Simulation summary

- Hf2NbCr2C5 (space group R3m): PBEsol+DMFT largest persistent d-electron local moment in the paramagnet 1.167 μ_B, largest unscreened (instantaneous) d-shell local moment 2.210 μ_B
- Mg3PtAu2 (space group P4/mmm), (110) surface, 9.0 Å film: HSE12s work function φ 4.10 eV
- GaAl4P4As (space group Imm2), (100) facet, 7.8 Å thick film: PBEsol+D3(BJ) (remark: doubtful: it includes the strain energy of another functional's geometry) surface energy 1.19 J m-2
- SrCuTeO6 (space group P312), neutral O interstitial, 27-atom cell, from the pure elements: r2SCAN formation energy 0.79 eV